First-principles data

Calculations on Li4YSc3Te8 (space group C2/m) with HSE06 yield a conduction-band effective mass of 0.40 m₀.
With PBEsol, we obtain for KAg2AuS2 (space group C2/c) a calculated band gap of 1.35 eV.
With PBEsol, we obtain for YAgSe2 (space group R-3m) a Debye temperature ΘD from the average sound velocity of 204.2 K.
With PBEsol, we obtain for MgMn2Rh3 (space group P4/mmm) (remark: doubtful: two programs disagree under PBEsol) a n(589 nm) of 3.047.
Calculations on ordered Cd0.6Zn0.4Se0.6Te0.4 (space group R3m) (at 4 GPa) with MACE-MPA-0 (machine-learned potential) yield an atomic volume of 22.4 Å3/atom.
Calculations on W4Mo3 (space group I4/mmm) (-1% uniaxial strain along [110]) with r²SCAN yield a cell length a of 3.155 Å, a c of 22.20 Å, a ρ_calc of 15.38 g/cm^3, a mean nearest-neighbor separation of 2.723 Å, a smallest first-neighbour distance of tungsten of 2.723 Å and a longest W bond length in the first coordination shell of 2.753 Å.
Calculations on n-decane (C10H22) with HISS (remark: doubtful) yield an orientationally averaged effective hole mass (harmonic average) of 2.386 m₀.
Calculations on Ba2NiPtO6 (space group P3m1) with CHGNet 0.3.0+D3(BJ) (machine-learned potential) (remark: doubtful) yield an atomic volume of 14.3 Å3/atom.
Calculations on In2O3 (space group C2/m) (at 10 GPa) with r²SCAN yield a cell length a of 13.41 Å, a unit cell dimension b of 3.259 Å, a c of 8.191 Å, a ρ_calc of 7.873 g/cm^3, a mean nearest-neighbor separation of 2.111 Å and a smallest first-neighbour distance of oxygen of 2.047 Å. In experiments on In2O3 (phase not stated) at ambient pressure, the density is 7.179 g/cm³ (cubic).
Calculations on Co6PtNi (space group C2/m) (uniaxially strained by +2.4% along [100]) with PET-OMat-S (machine-learned potential) yield an atomic volume of 11.6 Å3/atom.
With HSE06, we obtain for CrSn2O6 (space group P4_2/mnm) a calculated band gap of 2.13 eV.
Calculations on Sc6S (space group P-31m) with MS2 (remark: doubtful: it includes the strain energy of another functional's geometry) yield an enthalpy of formation of -0.50 eV atom⁻¹.
Calculations on tetracobalt nitride (space group Pm-3m) with TM yield a magnetic moment of 1.28 μB per atom.
Calculations on Mg2Hg2Se3S (space group Pm) with PBEsol yield an atomic volume of 26.6 Å3/atom.
Calculations on TeAsCl (space group C2/m) with LAK yield a conduction-band effective mass of 0.30 m₀.
With PET-MAD-S 1.6 (machine-learned potential), we obtain for CaIn2As (space group P4/mmm) a Hill-averaged shear modulus GH of 15.07 GPa, a Hill-averaged Young's modulus of 40.30 GPa, a single-crystal elastic constant C11 of 71.20 GPa, a single-crystal elastic constant C12 of 39.07 GPa, a single-crystal elastic constant C13 of 29.20 GPa and a single-crystal elastic constant C33 of 47.50 GPa.
Calculations on Ca2CdTe3 (space group Immm) with LDA yield an enthalpy of formation of -1.20 eV atom⁻¹.
With LDA+U, we obtain for gadolinium sesquioxide (space group P6_3/mmc) a maximum local spin moment of 6.855 μB.
Calculations on BaFeNiP2O8 (space group R3) with OFR2 yield a magnetic moment of 0.46 μB per atom.
Calculations on Na2MnSiSe4 (space group P-4) with PBEsol+U yield a maximum local spin moment of 4.508 μB.
Calculations on BaPbAl4S8 (space group P422) (+3% biaxial strain in the (100) plane) with MACE-MPA-0 (machine-learned potential) yield a strain-induced change in total energy of 10.80 meV atom⁻¹ and an average in-plane stress (σxx + σyy)/2 (tensile > 0) of 2.194 GPa.
Calculations on Rb2NaNF6 (space group Fm-3m) with PBEsol yield a lowest ω_opt(Γ) (< 0 if imaginary) of 89.47 cm⁻¹.
Calculations on Ru8Si (space group I4/mmm) with PBEsol+DMFT yield a maximum dynamically screened moment of a d shell in the paramagnetic state of 0.126 μB, a max. d-shell μ_inst of 1.581 μB and a QP mass enhancement of 1.204.
Calculations on Ti10FeCo (space group I4/mmm) with SevenNet-0 (machine-learned potential) yield an enthalpy of formation of -0.15 eV atom⁻¹.